{"formula": "KAg11Hg6Ge6S24", "sg": "P1, triclinic", "case": "NSP calculation", "xc": "r2SCANh", "formation energy from the elements [eV/atom]": -0.37}
{"formula": "InAlCl4", "sg": "P21/c", "case": "(001) surface", "xc": "r²SCAN", "valence band maximum below the vacuum level [eV]": 7.29}
{"formula": "magnesium manganese chromium telluride MgMn2Cr2Te5", "sg": "P63/mmc, hexagonal", "xc": "r²SCAN", "D_calc [g/cm³]": 5.98, "E_hull (compound itself excluded from the hull) [meV atom⁻¹]": 93, "E_coh [eV/atom]": 3.17, "DOS(EF) [per eV per atom]": 0.37}
{"formula": "NiAs-type PtSb", "sg": "P63/mmc", "case": "(10-10) surface", "xc": "r²SCAN", "E_vac − EF [eV]": 4.61}